| compound | case | method | remark | mean bond distance to the cation for 1-coordinate NH2 on the positively polarised face [Å] | mean net charge from Bader analysis of NH2 with 1 cation neighbour on the polarisation's positive face [e] | mean bond length of oxygen with 2 cation neighbours on the positively polarised face [Å] | average Bader charge of O_2c on the P+ surface [e] | mean bond length of oxygen with 3 cation neighbours on the positively polarised face [Å] | average Bader charge of O_3c on the P+ surface [e] |
|---|---|---|---|---|---|---|---|---|---|
| a free-standing (011) film of 8 cation layers cut from polar orthorhombic (Pca21) HfO2 | polar axis c, with 1 × (NH2⁻ added on the positive face and H⁺ added on the negative face) per 37 Å² cell | r²SCAN+rVV10 | not checked against measurements | 2.03 | -0.58 | 1.97 | -1.25 | 2.09 | -1.30 |